First-principles data

With rVV10, we obtain for a 2D form of ZrTeS4 (P2/m) (4-layer) a cleavage energy Ecl of 0.38 J m-2.
With HSE06, we obtain for Sc4ZrRh5 (P4/mmm) (remark: doubtful: it includes the strain energy of another functional's geometry) an E_form of -1.19 eV atom⁻¹.
Calculations on La2NiGaSi2 (Imm2) with PBEsol yield an E_form of -0.76 eV atom⁻¹.
Calculations on neutral Cr on the Au site (site 2 of 3) in CrAu5 (Cmmm) (24-atom simulation cell, Au-rich chemical potentials) with PBEsol (remark: doubtful: the run may have ended in a false, metastable or unconverged electronic or spin state) yield a formation enthalpy of 0.82 eV.
With r²SCAN, we obtain for Zn4Hg4SeSTe6 (Cm) a mixing energy relative to Zn2Hg2STe3 and Zn2Hg2SeTe3 in the R3m structure of -0.246 meV atom⁻¹.
Calculations on Si3Ge2C (Cmc21) with AM05 (remark: doubtful: it includes the strain energy of another functional's geometry) yield a mixing energy relative to SiC and SiGe in the P63mc structure of 146.2 meV atom⁻¹.
Calculations on a Zr-for-Sn substitution in kesterite-type Cu2ZnSnSe4 (site fraction 1/5) with r²SCAN yield a substitution energy of -2.34 eV.
With HSE06, we obtain for a Se-for-S substitution in Sc4InS2 (P21/m) (site fraction 1/8) a N(E) within ~0.4 eV of EF of 0.483 states/eV per atom.
Calculations on a neutral Pt-on-Ni antisite in Pt3NiCuAl3 (R3) (32-atom cell, from the pure elements) with HSE06 (remark: doubtful: it includes the strain energy of another functional's geometry) yield a formation enthalpy of -1.00 eV.
With r²SCAN, we obtain for double perovskite La2CoPtO6 (remark: doubtful) a hole eff. mass (directional harmonic avg.) of 2.798 mₑ.
Calculations on the (110) surface plane of ScTiO (P4/nmm) (thickness t = 8.9 Å) with LDA yield a work function of 2.61 eV.
With LDA, we obtain for a Zn-for-Ga substitution (next to 2 N) in Ga4NAs3 (Amm2) (site fraction 1/16) (remark: doubtful: it includes the strain energy of another functional's geometry) a substitution energy of 0.12 eV.
With r²SCAN+D3(BJ), we obtain for Pb substituting for Ga (site 4 of 4) in Ga4SeS3 (C2/m) (1 in 24) a substitution energy of 2.12 eV.
With HSEsol, we obtain for the (11-20) surface plane of NiCuF6 (R-3) (thickness t = 9.7 Å) (remark: doubtful: the run may have ended in a false, metastable or unconverged electronic or spin state) a computed band gap Eg of 1.95 eV.
With TASK, we obtain for the (110) surface plane of AgSnSb (F-43m) (thickness t = 9.5 Å) a work function of 4.36 eV.
With HSE06+D3, we obtain for a sheet of TeSe2 (R-3m) (2 layers) a cleavage energy Ecl of 0.23 J m-2.